Simulation summary

Nb2W4Mo3 (space group P-3m1) was studied in HSE06 hybrid DFT (remark: doubtful: it includes the strain energy of another functional's geometry), where its ΔH_f equals -0.05 eV/atom.
Within AM05, In5N2Sb3 (space group Imm2, no. 44) is found to have a computed E_g of 0.00 eV.
Within DFT (PBEsol), Zn2Hg2MgTe5 (space group R3m, no. 160) (R3m site ordering, fraction of unlike pairs = 29%) is found to have a V/N of 31.7 Å³ per atom.
NiPt2Ta (space group I4/mmm, no. 139) (uniaxially strained by +3% along [001]) was studied in r2SCAN meta-GGA, where its average Poisson strain equals -1.001 %.
Within DFT (PBEsol), Mg4Hg3CdS2Se6 (space group Cm, no. 8) (uniaxially strained by +2% along [010]) is found to have a V/N of 26.7 Å³ per atom.
NiCoAs (space group P4/nmm, no. 129) was studied in MACE-MPA-0 (machine-learned potential) (remark: doubtful: the cell is unstable against strain in DFT), where its elastic stiffness coefficient c11 equals 231.8 GPa, its elastic stiffness coefficient c12 equals 122.9 GPa, its elastic stiffness coefficient c13 equals 156.8 GPa, its elastic stiffness coefficient c33 equals 340.7 GPa and its elastic stiffness coefficient c44 equals -59.07 GPa.
Within DFT (PBEsol), GaAl2P2As (space group Immm, no. 71) (at 10 GPa) is found to have a V/N of 15.5 Å³ per atom.
Within DFT (PBEsol), Ge6Si5C3 (space group Cm, no. 8) (at 2 GPa) is found to have a density of states within about 0.4 eV of the Fermi energy of 0.097 states/eV per atom.
AgCuHgGeS4 (space group Ama2) was studied in PET-OMat-S (machine-learned potential), where its V/N equals 22.4 Å³ per atom.
Within BEEF-vdW, Mo2TaSe2Te4 (space group P3m1, no. 156) is found to have a ΔH_f of -0.41 eV/atom.
Within DFT (PBEsol), BiNiPd6 (space group P4/mmm, no. 123) (uniaxially strained by -1% along [001]) is found to have a V/N of 15.2 Å³ per atom.
Within DFT (PBEsol), SnCdTlKSe4 (space group I222, no. 23) is found to have a V/N of 27.3 Å³ per atom.
TiZn2Ag4GeTe8 (space group C2, no. 5) was studied in r2SCAN meta-GGA, where its crystal density equals 5.775 g cm⁻³, its mean nearest-neighbour distance equals 2.666 Å, its cell length a equals 8.980 Å, its unit-cell edge length b equals 12.14 Å, its cell length c equals 8.983 Å and its cell angle beta (conventional cell) equals 90.01 deg.
CuPtCo4 (space group P-6, no. 174) was studied in PBEsol+DMFT, where its maximum PM-phase persistent d-shell moment equals 1.050 Bohr magnetons, its highest instantaneous on-site magnetic moment of the d electrons equals 1.691 Bohr magnetons and its m*/m_band equals 2.714.
Within r²SCAN+rVV10, ZrSn2S3Te3 (space group P3m1, no. 156) (uniaxially strained by +1.6% along [11-20]) is found to have a V/N of 27.7 Å³ per atom.
Ga2Al4IrCe (space group P4/mmm, no. 123) (+2.25% shear deformation between [110] and [001]) was studied in HSE06 hybrid DFT, where its density of states within about 0.2 eV of the Fermi energy equals 0.353 states/eV per atom, its strain energy equals 2.092 meV per atom and its τ_shear equals 1.644 GPa.
Within BEEF-vdW, MnFeCo3Ni3 (space group Cccm) (+2% biaxial strain in the (001) plane) is found to have a density of states within about 0.4 eV of the Fermi energy of 1.090 states/eV per atom, a spin polarization near the Fermi level of -38.41 % and a largest single-site spin moment (m_max) of 3.199 Bohr magnetons.
TlF (space group Fm-3m) was studied in r2SCAN meta-GGA, where its hole effective mass m_h* harmonically averaged over directions equals 0.507 m_e.
Within rVV10, C6H4BrNO3 (space group P21/c) (at 2 GPa) is found to have a computed minimum direct band gap of 1.260 eV.
In2CN2O2 (space group P-3m1, no. 164) was studied in HSE06 hybrid DFT, where its computed minimum direct band gap equals 3.523 eV.
PdSe (space group P63/mmc) was studied in vdW-DF2, where its density of states within about 0.2 eV of the Fermi energy equals 0.605 states/eV per atom and its ΔE (vs. R-3m phase) equals -51.81 meV per atom.
Within DFT-LDA, HfSn2SSe5 (space group P3m1) is found to have an average electron effective mass of 0.39 m_e.
Within PET-OMAD-S (machine-learned potential), Cu3NbSe4 (space group I-42m) is found to have a polycrystalline shear modulus in the Voigt-Reuss-Hill approximation of 14.61 GPa, an E_Hill of 41.17 GPa, an elastic stiffness coefficient c11 of 88.96 GPa, an elastic stiffness coefficient c12 of 69.29 GPa, an elastic stiffness coefficient c13 of 67.68 GPa and an elastic stiffness coefficient c33 of 88.76 GPa.
SnI3 (space group R-3, no. 148) was studied in evGW0@r²SCAN, where its computed minimum direct band gap equals 3.989 eV.